DFT results

Crystal  Symmetry  System  Functional  Remark  Defect formation enthalpy ΔH_f [eV]
tetragonal CaIrGa3  I4mm, no. 107  neutral Ca_Ga (8-fold site), 25-atom simulation cell, with respect to the elemental phases  DFT-r2SCAN  doubtful: it includes the strain energy of another functional's geometry  0.95
rhombohedral Al7P2As3Sb2  R3m, no. 160  neutral Al_As (site 1 of 3), 56-atom simulation cell, with respect to the elemental phases  DFT-r2SCAN  doubtful  3.79
orthorhombic Nb14WRh  Cmmm, no. 65  neutral W_Nb (site 4 of 6), 32-atom simulation cell, with respect to the elemental phases  DFT-PBEsol  -  0.20
MgLaRu  P31m  neutral H interstitial, 27-atom cell, from the pure elements  BEEF-vdW  doubtful: it includes the strain energy of another functional's geometry  -0.25
InAl7N8  Cm  neutral N interstitial, 32-atom cell, from the pure elements  r2SCAN+D3(BJ)-ATM  -  4.02
orthorhombic Sc5Rh2Au  Fmmm, no. 69  neutral Sc_Rh, 32-atom simulation cell, with respect to the elemental phases  DFT-r2SCAN  -  3.70
tetragonal NbRu2Cu  P4/mmm, no. 123  neutral Ru_Cu, 32-atom simulation cell, with respect to the elemental phases  r2SCAN+SOC  -  -0.29
monoclinic Co11Pd3Ni2  Pm, no. 6  neutral V_Ni (next to 10 Co, 1 Ni and 1 Pd), 32-atom simulation cell, with respect to the elemental phases  DFT-PBEsol  -  2.03
tetragonal ordered Mg0.5Cd0.25Zn0.25O  P4/mmm, no. 123  neutral V_O (next to 1 Cd, 3 Mg and 2 Zn), 32-atom simulation cell, with respect to the elemental phases  DFT-PBEsol  -  4.31
orthorhombic ordered InP0.5Sb0.5  Ima2, no. 46  neutral V_In (next to 1 P and 3 Sb), 32-atom simulation cell, with respect to the elemental phases  r2SCAN+D4  doubtful: it includes the strain energy of another functional's geometry  2.47
tetragonal SrMgGaGe2  I-4m2, no. 119  neutral V_Ge, 25-atom simulation cell, with respect to the elemental phases  DFT-r2SCAN  -  0.27
La2Fe2GeSi  P4mm  neutral Ge vacancy, 24-atom cell, from the pure elements  SCAN  doubtful: it includes the strain energy of another functional's geometry  4.11
monoclinic InGaAlAs3  C2, no. 5  neutral V_Al (site 2 of 2), 36-atom simulation cell, with respect to the elemental phases  DFT-HSE06  doubtful: it includes the strain energy of another functional's geometry  4.58
tetragonal Pb6CdTe7  I4/mmm, no. 139  neutral V_Pb (site 3 of 3), 28-atom simulation cell, with respect to the elemental phases  AM05  doubtful: it includes the strain energy of another functional's geometry  2.23
ScFeCo2C  P4/mmm  neutral Co vacancy, 30-atom cell, from the pure elements  DFT-HSE06  doubtful: it includes the strain energy of another functional's geometry  1.19
orthorhombic Ca6Zn5Sn  Immm, no. 71  neutral V_Ca (next to 6 Ca, 2 Sn and 6 Zn), 24-atom simulation cell, with respect to the elemental phases  DFT-HSE06  doubtful: it includes the strain energy of another functional's geometry  1.27